{"formula": "p(2×2)-reconstructed Ge(100) slab (initially adsorbate-free, tilted dimers) with Br added at a surface density of 1.6 nm⁻²", "case": "recoil ejection of GeBr from the surface, kick along the outward normal to the group GeBr as a whole, which has 3 Ge-Ge bonds to the surface and whose Ge lies 2.18 Å below the highest atom, 1.28 nm² cell at 0 K, one trajectory after a recoil of 6.775 eV", "xc": "r²SCAN molecular dynamics", "normal component of the GeBr kinetic energy after 214.81 fs [eV]": 0.52, "normal component of the GeBr kinetic energy after 286.25 fs [eV]": 0.29}